monoclinic K1.5Na0.5CrO4 by r2SCAN -> vibrational Helmholtz free energy at 50 K 63 meV per atom, vibrational Helmholtz free energy at 100 K 60 meV per atom, vibrational Helmholtz free energy at 200 K 45 meV per atom, vibrational Helmholtz free energy at 298 K 21 meV per atom, vibrational Helmholtz free energy at 600 K -87 meV per atom, vibrational Helmholtz free energy at 1000 K -284 meV per atom
ordered Hg0.25Zn0.75S (P-43m, No. 215) by r2SCAN -> vibrational Helmholtz free energy at 50 K 35 meV per atom, vibrational Helmholtz free energy at 100 K 31 meV per atom, vibrational Helmholtz free energy at 200 K 12 meV per atom, vibrational Helmholtz free energy at 298 K -17 meV per atom, vibrational Helmholtz free energy at 600 K -149 meV per atom, vibrational Helmholtz free energy at 1000 K -382 meV per atom
cubic hafnium(IV) nitride by r2SCAN -> vibrational Helmholtz free energy at 50 K 67 meV per atom, vibrational Helmholtz free energy at 100 K 65 meV per atom, vibrational Helmholtz free energy at 200 K 55 meV per atom, vibrational Helmholtz free energy at 298 K 38 meV per atom, vibrational Helmholtz free energy at 600 K -50 meV per atom, vibrational Helmholtz free energy at 1000 K -222 meV per atom
Al2SiO (I-42d) by r2SCAN -> vibrational Helmholtz free energy at 50 K 57 meV per atom, vibrational Helmholtz free energy at 100 K 56 meV per atom, vibrational Helmholtz free energy at 200 K 46 meV per atom, vibrational Helmholtz free energy at 298 K 28 meV per atom, vibrational Helmholtz free energy at 600 K -64 meV per atom, vibrational Helmholtz free energy at 1000 K -243 meV per atom
Be5Hf (P6/mmm, No. 191) by r2SCAN -> vibrational Helmholtz free energy at 50 K 84 meV per atom, vibrational Helmholtz free energy at 100 K 83 meV per atom, vibrational Helmholtz free energy at 200 K 78 meV per atom, vibrational Helmholtz free energy at 298 K 66 meV per atom, vibrational Helmholtz free energy at 600 K 0.0 meV per atom, vibrational Helmholtz free energy at 1000 K -141 meV per atom
Bi2Ba4O (I4mm, No. 107) by r2SCAN+rVV10 -> vibrational Helmholtz free energy at 50 K 16 meV per atom, vibrational Helmholtz free energy at 100 K 7 meV per atom, vibrational Helmholtz free energy at 200 K -26 meV per atom, vibrational Helmholtz free energy at 298 K -71 meV per atom, vibrational Helmholtz free energy at 600 K -254 meV per atom, vibrational Helmholtz free energy at 1000 K -556 meV per atom
Al2Mg2BaN4 (Cm, No. 8) by r2SCAN -> vibrational Helmholtz free energy at 50 K 75 meV per atom, vibrational Helmholtz free energy at 100 K 74 meV per atom, vibrational Helmholtz free energy at 200 K 67 meV per atom, vibrational Helmholtz free energy at 298 K 53 meV per atom, vibrational Helmholtz free energy at 600 K -22 meV per atom, vibrational Helmholtz free energy at 1000 K -176 meV per atom
NbSr2TlO6 (P2_1/c, No. 14) by r2SCAN -> vibrational Helmholtz free energy at 50 K 52 meV per atom, vibrational Helmholtz free energy at 100 K 50 meV per atom, vibrational Helmholtz free energy at 200 K 37 meV per atom, vibrational Helmholtz free energy at 298 K 16 meV per atom, vibrational Helmholtz free energy at 600 K -89 meV per atom, vibrational Helmholtz free energy at 1000 K -285 meV per atom
GaInZnSe3S (P1, No. 1) by r2SCAN+rVV10 -> vibrational Helmholtz free energy at 50 K 30 meV per atom, vibrational Helmholtz free energy at 100 K 25 meV per atom, vibrational Helmholtz free energy at 200 K 4 meV per atom, vibrational Helmholtz free energy at 298 K -27 meV per atom, vibrational Helmholtz free energy at 600 K -167 meV per atom, vibrational Helmholtz free energy at 1000 K -412 meV per atom
ScYO2Te (P2_1/m, No. 11) by r2SCAN -> vibrational Helmholtz free energy at 50 K 51 meV per atom, vibrational Helmholtz free energy at 100 K 48 meV per atom, vibrational Helmholtz free energy at 200 K 35 meV per atom, vibrational Helmholtz free energy at 298 K 13 meV per atom, vibrational Helmholtz free energy at 600 K -93 meV per atom, vibrational Helmholtz free energy at 1000 K -291 meV per atom
Co5V4Sb5 (I-4, No. 82) by r2SCAN -> vibrational Helmholtz free energy at 50 K 39 meV per atom, vibrational Helmholtz free energy at 100 K 37 meV per atom, vibrational Helmholtz free energy at 200 K 23 meV per atom, vibrational Helmholtz free energy at 298 K -1 meV per atom, vibrational Helmholtz free energy at 600 K -116 meV per atom, vibrational Helmholtz free energy at 1000 K -328 meV per atom
Rh2YSi2 (I4/mmm, No. 139) by r2SCAN -> vibrational Helmholtz free energy at 50 K 43 meV per atom, vibrational Helmholtz free energy at 100 K 41 meV per atom, vibrational Helmholtz free energy at 200 K 28 meV per atom, vibrational Helmholtz free energy at 298 K 5 meV per atom, vibrational Helmholtz free energy at 600 K -105 meV per atom, vibrational Helmholtz free energy at 1000 K -310 meV per atom
ordered NiGe0.75Si0.25 (P2_1/m, No. 11) by r2SCAN -> vibrational Helmholtz free energy at 50 K 38 meV per atom, vibrational Helmholtz free energy at 100 K 35 meV per atom, vibrational Helmholtz free energy at 200 K 21 meV per atom, vibrational Helmholtz free energy at 298 K -4 meV per atom, vibrational Helmholtz free energy at 600 K -121 meV per atom, vibrational Helmholtz free energy at 1000 K -336 meV per atom
Mn2Er2O7 pyrochlore by r2SCAN+U -> vibrational Helmholtz free energy at 50 K 70 meV per atom, vibrational Helmholtz free energy at 100 K 69 meV per atom, vibrational Helmholtz free energy at 200 K 61 meV per atom, vibrational Helmholtz free energy at 298 K 46 meV per atom, vibrational Helmholtz free energy at 600 K -35 meV per atom, vibrational Helmholtz free energy at 1000 K -198 meV per atom
Mg14CoVO16 (Pmmm) by r2SCAN+U -> vibrational Helmholtz free energy at 50 K 72 meV per atom, vibrational Helmholtz free energy at 100 K 72 meV per atom, vibrational Helmholtz free energy at 200 K 68 meV per atom, vibrational Helmholtz free energy at 298 K 56 meV per atom, vibrational Helmholtz free energy at 600 K -13 meV per atom, vibrational Helmholtz free energy at 1000 K -160 meV per atom
bismuthyl nitrate (Pcca, No. 54) by r2SCAN+rVV10 -> vibrational Helmholtz free energy at 50 K 86 meV per atom, vibrational Helmholtz free energy at 100 K 83 meV per atom, vibrational Helmholtz free energy at 200 K 70 meV per atom, vibrational Helmholtz free energy at 298 K 50 meV per atom, vibrational Helmholtz free energy at 600 K -44 meV per atom, vibrational Helmholtz free energy at 1000 K -220 meV per atom
ordered Ba0.25Ca0.75Se (P6_3/mmc, No. 194) by r2SCAN+rVV10 -> vibrational Helmholtz free energy at 50 K 25 meV per atom, vibrational Helmholtz free energy at 100 K 21 meV per atom, vibrational Helmholtz free energy at 200 K -1 meV per atom, vibrational Helmholtz free energy at 298 K -34 meV per atom, vibrational Helmholtz free energy at 600 K -179 meV per atom, vibrational Helmholtz free energy at 1000 K -432 meV per atom
InZnAgF6 (P-31c, No. 163) by r2SCAN -> vibrational Helmholtz free energy at 50 K 43 meV per atom, vibrational Helmholtz free energy at 100 K 39 meV per atom, vibrational Helmholtz free energy at 200 K 23 meV per atom, vibrational Helmholtz free energy at 298 K -4 meV per atom, vibrational Helmholtz free energy at 600 K -124 meV per atom, vibrational Helmholtz free energy at 1000 K -341 meV per atom
In2Rb2As2O (C2/m, No. 12) by r2SCAN+rVV10 -> vibrational Helmholtz free energy at 50 K 25 meV per atom, vibrational Helmholtz free energy at 100 K 19 meV per atom, vibrational Helmholtz free energy at 200 K -6 meV per atom, vibrational Helmholtz free energy at 298 K -43 meV per atom, vibrational Helmholtz free energy at 600 K -198 meV per atom, vibrational Helmholtz free energy at 1000 K -463 meV per atom
potassium tetrafluoromanganate(III) (P2_1/c, No. 14) by r2SCAN+U -> vibrational Helmholtz free energy at 50 K 48 meV per atom, vibrational Helmholtz free energy at 100 K 45 meV per atom, vibrational Helmholtz free energy at 200 K 31 meV per atom, vibrational Helmholtz free energy at 298 K 7 meV per atom, vibrational Helmholtz free energy at 600 K -104 meV per atom, vibrational Helmholtz free energy at 1000 K -308 meV per atom
CuV2F12 (P-1) by r2SCAN+rVV10 -> vibrational Helmholtz free energy at 50 K 60 meV per atom, vibrational Helmholtz free energy at 100 K 58 meV per atom, vibrational Helmholtz free energy at 200 K 46 meV per atom, vibrational Helmholtz free energy at 298 K 26 meV per atom, vibrational Helmholtz free energy at 600 K -73 meV per atom, vibrational Helmholtz free energy at 1000 K -260 meV per atom
MgSO4·5H2O (P-1, No. 2) by r2SCAN+rVV10 -> vibrational Helmholtz free energy at 50 K 194 meV per atom, vibrational Helmholtz free energy at 100 K 193 meV per atom, vibrational Helmholtz free energy at 200 K 187 meV per atom, vibrational Helmholtz free energy at 298 K 176 meV per atom, vibrational Helmholtz free energy at 600 K 119 meV per atom, vibrational Helmholtz free energy at 1000 K 1 meV per atom
ZrSe2 (P21/m) by r2SCAN -> vibrational Helmholtz free energy at 50 K 28 meV per atom, vibrational Helmholtz free energy at 100 K 24 meV per atom, vibrational Helmholtz free energy at 200 K 3 meV per atom, vibrational Helmholtz free energy at 298 K -28 meV per atom, vibrational Helmholtz free energy at 600 K -168 meV per atom, vibrational Helmholtz free energy at 1000 K -413 meV per atom
Hg3AsSe4I (P6_3mc, No. 186) by r2SCAN+rVV10 -> vibrational Helmholtz free energy at 50 K 18 meV per atom, vibrational Helmholtz free energy at 100 K 9 meV per atom, vibrational Helmholtz free energy at 200 K -24 meV per atom, vibrational Helmholtz free energy at 298 K -68 meV per atom, vibrational Helmholtz free energy at 600 K -246 meV per atom, vibrational Helmholtz free energy at 1000 K -543 meV per atom